Simulation summary

A Zn atom (bonded to 4 O at 1.90 to 2.30 Å) in low-density amorphous InGaZnO4 (5.24 g/cm³) (defect-free quenched configuration #6) was studied in r²SCAN (remark: such values missed their lab check; a learned potential made the glass), where its quadrupole coupling C_Q of ⁶⁷Zn equals 36.9 MHz and its field-gradient asymmetry η equals 0.47.